DFT results

r2SCAN+rVV10 predicts that intermetallic Mo7Tc2Pb (No. 129) has a density of 10.80 g/cm³, an energy above competing phases of 54 meV/atom, a cohesive energy of 5.79 eV/atom and a states at Fermi level of 0.59 per eV per atom.
RPBE gives the (10-11) facet of intermetallic Ba2Cu3Ag14 (No. 166) (remark: relaxed again to a volume 8% larger than its try's) an adsorption energy of O by RPBE of 0.07 eV, an adsorption energy of CO by RPBE of -0.69 eV and an adsorption energy of O less that of CO by RPBE of 0.76 eV.
DFT (r2SCAN) predicts that the (110) facet of manganese aluminum silicide (MnAlSi) (No. 107) (ISPIN = 1) has a surface energy of 2.15 J/m2.
DFT (r2SCAN) gives BaSrAlSbO6 (F-43m) a formation energy of -2.73 eV/atom.